Calculated properties

HSE06 on r2SCAN geometries predicts that Ge-substituted InGaZnO4 (R3m, 25% of the Zn sublattice, 3.1×10²¹ cm⁻³) (periodically doped crystal, Ga and Zn segregated by layer, neutral dopants in a C_s configuration, cell held at the pristine r2SCAN size and shape, no spin-orbit interaction) (remark: not checked against measurements; the host is distorted throughout the cell) has a band velocity relative to the undoped band's (corrected for the array's band folding, conduction band, at the level that one electron per dopant would reach) of 0.89, a spectral weight kept by the unfolded band (conduction band, at the level that one electron per dopant would reach) of 70 %, a share of the band on Ge (conduction band, at the level that one electron per dopant would reach) of 4.9 % and a share of the band on the replaced atom before doping (conduction band, at the level that one electron per dopant would reach) of 2.0 %. HSE06 predicts that a near-interface Si vacancy in SiO2/Si0.75Ge0.25(110) with the Si0.75Ge0.25 strained to match Si (depth in Si0.75Ge0.25 = 6.5 Å relative to interface 2, first-shell neighbours 2×Ge, 2×Si) (remark: one site in one model; shallow levels aren't counted) has a stable charge with the Fermi level at the VBM of Si0.75Ge0.25 of 0.00 e and a stable charge with the Fermi level at the CBM of Si0.75Ge0.25 of -1 e. HSE06 gives a Se-on-As substitution complexed with a Ga-site vacancy in zinc-blende GaAs (F-43m) (charge -1, spin 1/2, about Cs symmetry, nucleus: As with 4 Ga at 2.45 to 2.47 Å, 4.16 Å from the atom with the most spin, mean of 2 alike) (remark: probably depends on the cell's size; the isotropic part lacks core polarization; in a test radical the isotropic part was over 25% off the all-electron value) an isotropic ⁷⁵As hyperfine coupling a of 6.26 MHz and an axial ⁷⁵As hyperfine coupling b (A∥ = a + 2b) of 8.83 MHz. r2SCAN on r2SCAN+rVV10 geometries predicts that a C atom (bonded to 3 H and B) of intact adsorbed BMe3 on NiSi(010) (clean surface, Pnma indexing, b = shortest axis) (coverage 0.89 × 10¹⁴ cm⁻²) (remark: the thin slab distorts; the surface is metastable, as it has a lower form) has a Bader charge of C (ground state) of -0.65 e, a Bader charge of C (with the core hole, counting its charge) of -1.38 e and an adsorbate's gain of Bader electrons with the core hole (which overstates the charge transfer) of 0.51. r2SCAN + harmonic transition-state theory gives P diffusing interstitially in hexagonal TaSi2 (P6222) (kick-out path with P replacing lattice Si, slowest axis, lying in the (001) plane) (remark: not checked against measurements; one saddle of the network is mostly a move of host atoms, with an assumed prefactor; most of the impurity would be trapped at vacancies, so a measured diffusivity would be lower) a log10 of the diffusivity in m²/s (100 °C) of -18.8, a log10 of the diffusivity in m²/s (400 °C) of -13.1, a log10 of the diffusivity in m²/s (800 °C) of -10.5, an activation energy of diffusion (Arrhenius slope at 400 °C) of 0.94 eV and a log10 of the diffusion prefactor D0 in m²/s (400 °C) of -6.1. PBEsol ΔSCF on r2SCAN+rVV10 geometries gives a surface Al atom (bonded to 5 O, and to O of the adsorbate; 0.9 Å below the adsorbate-free surface's top heavy atom) beside intact adsorbed acetylacetone (enol) on bare, unpassivated amorphous Al2O3 (coverage 0.90 × 10¹⁴ cm⁻²) (remark: one small patch, and a learned potential made the glass; its calibration, in a metal, may not carry over; at best metastable, as a reacted form is lower) a core-level Al 2p3/2 binding energy (from the vacuum level of the adsorbate-free surface, calibrated to one measured line) of 79.97 eV. rev-vdW-DF2//r2SCAN+rVV10 predicts that the etch step H(g) → H (on the site's own Ge), with the surface's Ge-Ge (the named bond) parted (the first reaction of H• near the Ge-Ge back bond of (*Ge)2GeH2; once the site has reacted with 1 H2) on H-terminated Ge(111) (one H per surface Ge atom) (A_cell = 1.25 nm²) (remark: not checked against measurements) has a reaction energy (from the separated reactants to the product) of -1.48 eV. ωB97M-V/SMD//B3LYP-D4 predicts that the aqueous oxidation of the Si-H bond of SiH2(NH2)-H (a cluster model of hydrogen-rich nitride or polysilazane) by peracetic acid (3 further explicit waters, etchant at 1 mol/L, multistep oxidation) (remark: this method missed its lab check; no saddle was found, so a constrained structure stands in for it) has an electronic energy of the first transition state relative to the separated reactants (Si-O forms) of -8.0 kJ/mol. PBEsol gives Re diffusing along a symmetric Σ5 (210)[001] tilt boundary in BCC molybdenum (remark: the same calculation in r2SCAN missed its lab check) an energy of the substitutional Re above the most stable state of Re there of 0.00 eV and an energy of the Re interstitial or interstitialcy above the most stable state of Re there of 1.84 eV. HSE06 gives Sc on Hf's site next to Ta on Hf's site in HfZrO4 (Pc) (polar orthorhombic phase, Hf and Zr in alternate (001) planes, charge -1, spin 1/2, about C1 symmetry, nucleus: O with 1 Ta at 2.05 Å, 1 Zr at 2.13 Å and 1 Hf at 2.15 Å, 2.05 Å from the atom with the most spin) an isotropic ¹⁷O hyperfine coupling a of 4.09 MHz, an axial ¹⁷O hyperfine coupling b (A∥ = a + 2b) of -3.54 MHz, a quadrupole coupling eQVzz/h of ¹⁷O of 2.64 MHz, a field-gradient asymmetry η of 0.18, a net spin on the atom (in its Voronoi cell) of 0.040 electrons and a net s spin on the atom (in its PAW sphere) of -0.001 electrons. RPBE + harmonic transition-state theory on rescaled rev-vdW-DF2 geometries and vibrations gives near-surface diffusion of atomic N into the W(110) slab (weakest-bound atom of a 10.5 atoms/nm² N adlayer (6 per supercell), from its preferred adsorption site to its preferred subsurface site in the top 2.15 Å, others still adsorbed) (remark: not checked against measurements; the saddle leads to a state with another adatom moved) a log10 of the rate constant in s⁻¹ (200 °C) of -7.6, a log10 of the rate constant in s⁻¹ (300 °C) of -4.0 and a log10 of the rate constant in s⁻¹ (400 °C) of -1.5. harmonic transition-state theory on r2SCAN+rVV10//rev-vdW-DF2 predicts that the reaction TiCp2(NH)* → TiCp2* + NH* on N/Ti-terminated TiN(100) (remark: the same calculation in rev-vdW-DF2 missed its lab check on barriers) has a log10 of the forward rate constant in s⁻¹ (200 °C) of -12.6, a log10 of the forward rate constant in s⁻¹ (300 °C) of -8.0, a log10 of the forward rate constant in s⁻¹ (400 °C) of -4.7 and a log10 of the backward rate constant in s⁻¹ (300 °C, per site at unit coverages) of 10.2. LDA predicts that Ce-doped polar orthorhombic Hf0.5Zr0.5O2 (Pca2₁) with Ce on 12.5% of cation sites ((001)-oriented film at +2% epitaxial strain, biaxial, one Hf14Zr14Ce4O64 special quasirandom structure, uniform switching through the Pbcm phase, oxygen ions passing through the cation planes) (remark: the same calculation in r2SCAN+rVV10 missed its lab check; real films switch at far lower fields) has an intrinsic coercive field from the path's steepest slope (forward) of 14.1 MV/cm and an intrinsic coercive field from the path's steepest slope (backward) of 14.1 MV/cm. PBE0-D4//rev-vdW-DF2 gives solid W(C14H25N2)2O2 (C14H25N2 has SMILES CC(=NC1CCCCC1)[N-]C1CCCCC1) (molecular crystal, space group Pna21, 4 formula units per primitive cell, hypothetical packing copied from the Mo analogue) (remark: the same calculation in rev-vdW-DF2 missed its lab check on differences between like compounds) a static sublimation energy (no vibrations) of 156.0 kJ/mol, a sublimation enthalpy at 298 K (estimated as the static energy minus 2RT) of 151.0 kJ/mol and a D4 dispersion part of the static sublimation energy of 178.7 kJ/mol. r2SCAN ΔSCF on r2SCAN+rVV10 geometries gives a surface Ta atom (bonded to 5 N, and to N of the adsorbate; 0.6 Å below the adsorbate-free surface's top heavy atom) beside intact adsorbed NMe3 on distorted cubic TaN(100) without adsorbates (coverage 0.65 × 10¹⁴ cm⁻²) (remark: its lab check passed, but had no case like this; the thin slab distorts; the surface is metastable, as it has a lower form; the slab is probably too thin, so it may be 0.4 eV off; its calibration, in a metal, may not carry over) a core-level Ta 4f7/2 binding energy (from the Fermi level, calibrated to one measured line) of 23.93 eV. r2SCAN gives zinc-blende SiC (3C, F-43m) with 3.12% V substitution on the C sublattice (1.5×10²¹ dopants/cm³) (periodic impurity array (q = 0), undoped r2SCAN latt. params., site sym. 3m, w/o SOC) (remark: not checked against measurements; its carriers are neither clearly free nor bound; the valence band edge is ill-defined) a theoretical mean energy of the lowest majority-spin impurity band in the gap (above the valence band edge) of 0.36 eV, a theoretical bottom of the lowest majority-spin impurity band in the gap (above the valence band edge) of 0.18 eV, a theoretical top of the lowest majority-spin impurity band in the gap (above the valence band edge) of 0.51 eV, a filling of the lowest majority-spin impurity band in the gap of 100 %, a share on V of the lowest majority-spin impurity band in the gap of 46 % and a share on V's neighbors of the lowest majority-spin impurity band in the gap of 18 %. DD-PBE0 on HSE06 geometries predicts that a Sr-on-La substitution complexed with a H interstitial defect in hexagonal La2O3 (charge -1, spin 1/2, about Cs symmetry, nucleus: Sr with 7 O at 2.44 to 2.87 Å and 1 H at 2.71 Å, part of the defect, 2.71 Å from the atom with the most spin) (remark: this charge is never the stable one) has a quadrupole coupling eQVzz/h of ⁸⁷Sr of 51.1 MHz and a net spin on the atom (in its Voronoi cell) of -0.002 electrons. r2SCAN predicts that the recoil ejection of Nb from the surface of bare NbN(100) slab (Nb atom 0.35 Å below the topmost atom, with 5 Nb-N bonds to the surface, recoil along the outward surface normal, 0.78 nm² cell, 0 K) (remark: not checked against measurements) has a frozen-atom removal energy (to take neutral Nb far away with every atom frozen) of 8.85 eV. optB88-vdW//rev-vdW-DF2 gives Rh(acac)(cod) adsorbed on Rh(111) precovered with 4.5 C2H5 per nm² (1.57 nm² cell, acac: acetylacetonate, cod: 1,5-cyclooctadiene) (remark: the same calculation in rev-vdW-DF2 missed its lab check on clean surfaces) an adsorption energy (negative if bound) of -1.08 eV. PBE0-D3(BJ)/SMD//B3LYP-D4 gives the ZrF3-NH2 + HF reaction in water (Zr–N cleavage, cluster model of an oxidized Zr nitride surface) (3 additional explicit water molecules, 1 M etchant, pathway in which the metal first binds the incoming group) (remark: this method missed its lab check; the change with temperature is unreliable; the metal has fewer neighbors than in many solids, so may react far more easily than its film; the metal may hold too few waters; ωB97M-V's barriers on metals are below measured ones) a log10 of the Eyring rate per bond in s⁻¹ (80 °C, 1 mol/L of etchant) of 6.0. binary-encounter-Bethe (BEB) theory on G0W0 levels//ωB97X-D3(BJ) predicts that gaseous PbCl3 (name: lead trichloride) (remark: this method missed its lab check; too low, as an outer core shell is left out) has a peak total electron-impact ionization cross section of 14.4 Å². DD-PBE0 on r2SCAN geometries predicts that an extra Rh atom in amorphous TeO2 (charge 0, mean over cells) (remark: not checked against measurements; a learned potential made the glass; a lower path may be missing) has a barrier to migrate 10 Å from its lowest site of 2.08 eV. r2SCAN predicts that a Zr-on-Al substitution in cubic RhAl (Pm-3m) has a Bader charge of Zr of 1.68 e, a magnetic moment of Zr of 0 μB, a relaxation volume of 10.0 Å³, a shortest Zr-Rh distance of 2.65 Å and a shortest Zr-Al distance of 3.02 Å. r2SCAN gives a Zn atom (neighbours O at 1.86, 1.94, 1.97 and 2.06 Å; nearest metal In at 2.96 Å; 2.44 Å from the defect) at interstitial H (charge +1; as a hydroxyl; nearest metals Zn at 2.4 Å, Zn at 2.4 Å, Zn at 2.6 Å, Zn at 2.6 Å and In at 2.6 Å) in amorphous InZnO_x (In/Zn = 1/3) (remark: not checked against measurements; a learned potential made the glass; without the cell's charged background, about 0.2 eV higher per unit of positive charge; with the core hole its sign may differ) an initial-state Zn 1s binding-energy shift (relative to its element's mean in the defect-free film) of 0.14 eV and an initial-state Zn 1s binding-energy shift (relative to the same atom without the defect) of 0.38 eV. ωB97M-V/SMD//B3LYP-D4 predicts that the first intermediate of Ge-O bond cleavage in the GeO cluster model Ge(OH)-OGeOH by HF in the presence of H3O⁺ in aqueous solution (3 further explicit waters, etchant at 1 mol/L, its parts already together, associative path; at this point: adduct) has a Ge-O Wiberg bond order (bond to the leaving group) of 0.81, an intrinsic atomic orbital charge on the central Ge of 0.92 e and an intrinsic atomic orbital charge on the leaving O of -0.90 e. HSE06 gives a H interstitial defect complexed with a H interstitial defect in cubic BN (spin-1/2 defect with charge +1 in a roughly C_3v configuration) (remark: this charge is never the stable one) a net spin on all the B atoms of 0.25 electrons, a net spin on all the H atoms of 0.35 electrons and a net spin on all the N atoms of 0.40 electrons. B2GP-PLYP-D3(BJ)//ωB97X-D3(BJ) gives gaseous Co(NO) (name: nitrosylcobalt) (remark: not checked against measurements; a ground state's spin is unsure; lacks the spin-orbit correction) a vertical electron affinity of 1.34 eV. r2SCAN gives a vanadium-on-Y substitution in C-type Y2O3 (on Y bonded to 6 O at 2.28 Å on average, magnetization 1 μB per cell at charge +3 and 0 μB per cell at charge +2) (remark: one charge would lose its carrier to a band; such values missed their lab check) an effective phonon energy (charge +3, along the +3/+2 configuration coordinate) of 25 meV, a relaxation energy (charge +2, from the geometry of charge +3) of 1.18 eV, a Huang Rhys factor (charge +2, from the geometry of charge +3) of 37, an effective phonon energy (charge +2, along the +3/+2 configuration coordinate) of 27 meV and an emission width at 0 K (electron capture at charge +3) of 0.53 eV. HSE06 predicts that V_In near the Al2O3/In0.5Ga0.5As(001) interface (As-terminated In0.5Ga0.5As) (2.3 Å from interface 2 on the In0.5Ga0.5As side, lower As-terminated In0.5Ga0.5As (001) abutting Al2O3, 4×As coordination) (remark: one site in one model; a metastable level; the defect moves or rebonds away from this site; includes a wider rearrangement of the stack; this method missed its lab check; includes rebonding) has a vertical level above valence band of In0.5Ga0.5As (charge -2 to -1) of 0.14 eV, a relaxation energy after the vertical transition (charge -2 to -1) of 0.30 eV and a mass-weighted displacement ΔQ between the charge states (-1/-2) of 29.4 amu^½ Å. HSE06 predicts that a B-on-C substitution complexed with a Ge-on-Si substitution in 4H-SiC (P63mc) (4H polytype, charge +1, spin 1, on the hexagonal site of Si and the quasi-cubic site of C, about C1 symmetry, nucleus: B with 3 Si at 1.93 to 2.00 Å and 1 Ge at 2.04 Å, part of the defect and with the most spin) (remark: the ground state is unsure) has a quadrupole coupling eQVzz/h of ¹¹B of -2.04 MHz, a field-gradient asymmetry η of 0.36, a net spin on the atom (in its Voronoi cell) of 0.556 electrons, a net s spin on the atom (in its PAW sphere) of 0.017 electrons and a net p spin on the atom (in its PAW sphere) of 0.323 electrons. r2SCAN predicts that Pt on Mg's site in MgAl2O4 spinel (Fd-3m) has a distance from the Pt atom to its nearest neighbour, O (charge +3) of 1.89 Å, a displacement of the Pt atom from the lattice site (charge +3) of 0.55 Å, a distance from the Pt atom to its nearest neighbour, O (charge +2) of 1.90 Å, a displacement of the Pt atom from the lattice site (charge +2) of 0.22 Å, a distance from the Pt atom to its nearest neighbour, O (charge 0) of 2.03 Å and a displacement of the Pt atom from the lattice site (charge 0) of 0.22 Å. LAK on r2SCAN geometries gives an In atom (bonded to 6 O at 2.09 to 2.52 Å) in amorphous In-Ga-Zn-O (In:Ga:Zn = 1:2:1) (pristine structure from quench run 8) (remark: such values missed their lab check, which had only other elements; a learned potential made the glass) a quadrupole coupling C_Q of ¹¹⁵In of 202 MHz.